DFT (r2SCAN) predicts that BaSr₄O₅ (C2/m) has an E_form of -2.92 eV atom⁻¹. DFT (r2SCAN) gives the (201) surface of Ho4SiTe3 (Cmmm) a ΔE_ads of undissociated NH₃ at the r²SCAN level of -1.08 eV. r²SCAN+rVV10 predicts that GdZnAl (P6₃/mmc) has a largest local moment of 7.26 μB, a volume magnetization μ0M of 1.42 T, a magnitude of the spin polarisation P at the Fermi energy of 2 % and an E(lowest non-FM order) − E(FM) of 33 meV per magnetic atom. DFT (r2SCAN) predicts that a (100)-oriented surface of Y₂Sc₂O (P4/mmm) has a surface energy per unit area of 1.08 J m⁻². DFT (r2SCAN) gives a Heᵢ center in Co₁₃Pt₃ (P6̄m2) a single-atom helium binding energy in the host of -3.79 eV, a ΔV on adding one He atom of 8.2 Å3 and a change in total magnetization of the cell upon insertion of one He atom of 0.24 μB. RPA, on RPBE's structures gives the (001) surface of Pd2Ag2Al (I4/mmm) a RPA adsorption energy of OH of 0.40 eV, an E_ads(O) from the RPA of 1.96 eV and an E_ads(O) − E_ads(OH) (RPA) of 1.56 eV. hybrid DFT (HSE06) predicts that Sr₂NiTeO₆ (P1̄) has a largest local moment of 1.73 μB, a volume magnetization μ0M of 0.00 T and an E(lowest non-FM order) − E(FM) of -18 meV per magnetic atom. Measurements on Cu2ZnSiTe4 (tetragonal, I-42m) find a band gap of 1.47 eV. hybrid DFT (HSE06) gives kesterite Cu₂ZnSiTe₄ a theoretical energy gap of 1.42 eV. r²SCAN+U+rVV10 gives MgCr₂F₁₂ (P1̄) (remark: the magnetic order is undecided) a largest local moment of 0.84 μB, a volume magnetization μ0M of 0.13 T and an E(lowest non-FM order) − E(FM) of 0.0 meV per magnetic atom. DFT (r2SCAN) predicts that a (112)-oriented surface of Sr₄Hf₃SnO₁₂ (P1̄) (remark: perhaps lowered by a distortion) has a surface energy per unit area of 1.43 J m⁻². DFT (r2SCAN) gives ThRuSiN (P4/nmm) an E_form of -1.24 eV atom⁻¹. In the lab, Sc3AlN (Pm-3m) shows a Young's modulus of 249 GPa (cubic). r²SCAN+rVV10 gives inverse perovskite Sc₃AlN a shear modulus of 95 GPa and an E-modulus of 225 GPa. DFT (r2SCAN) predicts that LiYF₄ (I4₁/a) has a magnetization M of 0.00 μB/atom. As measured, IrSbS (tolovkite, P213) has a density of 10.5 g/cm³. DFT (r2SCAN) predicts that IrSbS (Pca2₁) has a calculated density of 10.25 g cm⁻³, an energy relative to the most stable decomposition products of -108 meV/atom and an E_coh of 4.79 eV atom⁻¹. DFT (r2SCAN) predicts that Pb₂Cu₄CdZnSe₈ (P4̄2m) has a magnetization M of 0.00 μB/atom. DFT (r2SCAN) gives CaO a depth of the in-gap state of the self-trapped hole of 1.09 eV and an EST(h⁺) of 0.178 eV. DFT (r2SCAN) predicts that a (010)-oriented surface of lakargiite (CaZrO₃) (on: cation) (remark: with the H2O split) has a H₂O adsorption energy at a metal or metalloid cation site of -1.74 eV and an E_ads(CO) − E_ads(H₂O) on a metal or metalloid ion of 1.32 eV. r²SCAN+rVV10 gives LaBi₂ (Cmcm) a calculated density of 9.64 g cm⁻³, an energy relative to the most stable decomposition products of 7 meV/atom, an E_coh of 3.96 eV atom⁻¹ and a N(EF) of 0.43 per eV per atom. DFT (r2SCAN) predicts that interstitial H in LuPdAl (P-62m) has a single-atom hydrogen binding energy in the host of 0.48 eV, a ΔV on adding one H atom of 2.4 Å3 and a change in total magnetization of the cell upon insertion of one H atom of 0.00 μB. DFT (r2SCAN) predicts that LiTiCoGe (F-43m) has a shear modulus of 99 GPa and an E-modulus of 243 GPa. r²SCAN+rVV10 predicts that a neutral V_Te center in Ag₂BeSnTe₄ (I4̄) has a total magnetic moment change ΔM upon vacancy formation of 0.00 μB. HSEsol predicts that Tl₂₄SrZn₇Cl₄₀ (I4̄m2) has a theoretical band gap with SOC of 3.58 eV, a calculated density of 5.70 g cm⁻³ and an energy relative to the most stable decomposition products of 19 meV/atom. the study of doping limits (r²SCAN+rVV10, against HSE06's band edges) predicts that CdZnTeSe (R3m) has an E_CBM − E_pin for n-type doping of -0.43 eV and an EF − EV at the p-type doping limit of -0.63 eV. r²SCAN+rVV10 gives a (011)-oriented surface of CaBiO₃ (P2₁/c) a surface energy per unit area of 0.95 J m⁻².